| formula | symmetry | system | functional | remark | result |
|---|---|---|---|---|---|
| β-Si3N4(0001) with 6.0 NH2 and 6.0 NH per nm² | - | N atom (in C2H9N2Si; bonded to 2 C and Si) of the adsorbed product of the step N-SiH(NMe2)2* + NH3 → N-SiH(NH2)(NMe2)* + HNMe2 (earlier: SiH(NMe2)3 binds at N-H and loses NMe2 as HNMe2), coverage 0.67 per nm² | PBEsol ΔSCF on r²SCAN+rVV10 geometries | not checked against measurements; the product may have lower forms | ΔBE(N 1s) vs. N bonded to 2 C and Si in SiH(NMe2)3(g) -1.17 eV |
| a-SiO2 (4.1 OH/nm²) | - | N atom (in a molecule with no bond to the surface; bonded to 2 C and Zr; one of 3 alike) of intact adsorbed ZrCp(NMe2)3, coverage 0.69 per nm² | r²SCAN ΔSCF on r²SCAN+rVV10 geometries | not checked against measurements; one small patch, and a learned potential made the glass; the surface is metastable, as it has a lower form; at best metastable, as a reacted form is lower | ΔE_B(N 1s) vs. gas-phase CpZr[N(CH3)2]3 (N bonded to 2 C and Zr) 0.53 eV; initial-state part of the N 1s shift (relative to N bonded to 2 C and Zr in gaseous ZrCp(NMe2)3) 1.18 eV; final-state (screening) part of the N 1s shift (relative to N bonded to 2 C and Zr in gaseous ZrCp(NMe2)3) -0.65 eV |
| bare monoclinic HfO2(-111) | - | N atom (in C6H18HfN3; bonded to 2 C and Hf, and to Hf of the surface; one of 2 alike) of the adsorbed product of the step Hf(NMe2)4 → Hf(NMe2)3* + NMe2*, coverage 0.76 per nm² | PBEsol ΔSCF on r²SCAN+rVV10 geometries | not checked against measurements; the product may have lower forms | N 1s binding energy minus that of N bonded to 2 C and one Hf in Hf(NMe2)4 gas 0.30 eV |
| alpha-GaN | - | N(Ga) center, charge 0, atom: N with 3 Ga at 1.84 Å, 2.7 Å from the defect | r²SCAN ΔSCF | such values missed their lab check | N 1s XPS chemical shift relative to the defect-free host -1.73 eV; N 1s BE shift due to initial-state effects, relative to the perfect lattice -1.76 eV; final-state contribution to the N 1s core-level shift relative to the perfect crystal 0.03 eV |
| clean CoSi2(111) with the surface stacking sequence Si/Co/Si | - | N atom (bonded to H, C and Si, and to Si of the surface) of intact adsorbed SiH2(NHtBu)2, coverage 0.91 per nm² | RPBE ΔSCF on r²SCAN+rVV10 geometries | not checked against measurements; at best metastable, as a reacted form is lower | core-level N 1s binding-energy shift (relative to N bonded to H, C and Si in gaseous SiH2(NHtBu)2, after adding the adsorbate-free surface's work function) 0.74 eV |
| pristine Cu(111) | - | N atom (in N2; bonded to N, and to Cu of the surface) of reacted N2O (split into N2 (on Cu) and O (on Cu)), coverage 1.14 per nm² | PBEsol ΔSCF on r²SCAN+rVV10 geometries | not checked against measurements; other products may be lower | core-level N 1s binding-energy shift (relative to N bonded to N and O in gaseous N2O, after adding the adsorbate-free surface's work function) -6.87 eV |
| 4H-CSi | - | N(i)-N(C), 4H polytype, charge 0, on the C site with 4 Si at 1.88 to 1.90 Å, atom: N with 1 N at 1.41 Å and 2 Si at 1.71 Å, part of the defect | PBEsol ΔSCF on r²SCAN geometries | such values missed their lab check | N 1s core-level binding energy shift relative to substitutional N on the C site in charge state +1 -1.39 eV |
| bare Si(100), with buckled dimers (p(2×2)) | - | N atom (in C9H17HfN2; bonded to 2 C and Hf, and to Si of the surface) of the adsorbed product of the step HfCp(NMe2)3 → Hf(C5H5)(NMe2)2* + NMe2*, coverage 0.85 per nm² | PBEsol ΔSCF on r²SCAN+rVV10 geometries | not checked against measurements; the product may have lower forms | ΔE_B(N 1s) relative to N bound to one Hf and 2 C in gaseous (C5H5)Hf[N(CH3)2]3 1.32 eV |
| pristine Ru(0001) | - | N atom (in C6H18N3Sn; bonded to 2 C and Sn, and to Ru of the surface; one of 2 alike) of reacted Sn(NMe2)4 (split into C6H18N3Sn (on Ru) and C2H6N (on Ru)), coverage 0.99 per nm² | RPBE ΔSCF on r²SCAN+rVV10 geometries | not checked against measurements; other products may be lower | Fermi-referenced nitrogen 1s binding energy plus the adsorbate-free surface's work function, minus the 1s binding energy of nitrogen bonded to 2 C and Sn in gaseous Sn(NMe2)4 -0.04 eV |
| Si3N4 with an overlayer of SiO2 (model 2) | - | N atom (bonded to 3 Si at 1.72 to 1.74 Å; 0.4 Å into the amorphous SiO2 from the interface) in a stack | r²SCAN ΔSCF on HSE06 geometries | atoms' shifts narrowly missed their lab check; one small model of the interface; includes this model's interface dipole | N 1s XPS peak shift towards higher binding energy from the average position inside the amorphous Si3N4 0.34 eV |
| pristine Ir(111) | - | N atom (bonded to N) of intact adsorbed N2, coverage 0.98 per nm² | RPBE ΔSCF on r²SCAN+rVV10 geometries | not checked against measurements | N 1s core-level shift vs. N-bonded N in gaseous N2 (adsorbate-free surface work function added to the binding energy) -5.52 eV |
| wurtzite AlN | P63mc, #186 | H(i)-V(N), charge 0, atom: N with 4 Al at 1.89 to 1.92 Å, 3.0 Å from the defect | PBEsol ΔSCF on r²SCAN geometries | such values missed their lab check | N 1s XPS chemical shift relative to the defect-free host 0.03 eV |
| c-BN | - | V(B)-C(B), charge -2, atom: N with 3 B at 1.46 Å, 1.7 Å from the defect | HSE06 ΔSCF on r²SCAN geometries | such values missed their lab check | N 1s XPS chemical shift relative to the defect-free host -3.82 eV |
| TiN(001)/m-HfO2(010)/TiN(001) stack with 3.7 extra O atoms per nm² | - | N atom (bonded to 4 Ti at 1.94 to 2.32 Å and 1 La at 2.34 Å; bonded to the added La; in the electrode's outer plane) at La on Ti's site (0.5 Å outside the electrode's outer plane) in a stack | LAK ΔSCF on r²SCAN geometries | atoms' shifts narrowly missed their lab check; one small model of the interface | ΔBE (N 1s, same atom, with defect minus without) -0.56 eV |
| Si3N4 on polar-face GaN | - | N atom (bonded to 1 H at 1.04 Å, 2 Si at 1.78 to 1.89 Å and 1 Ga at 2.20 Å; 1.5 Å into the amorphous Si3N4 from the interface at the Ga face (0001) of GaN) in a stack | r²SCAN ΔSCF on HSE06 geometries | atoms' shifts narrowly missed their lab check; one small model of the interface; includes this model's interface dipole | N 1s binding energy shift relative to the average inside the GaN layer 1.39 eV |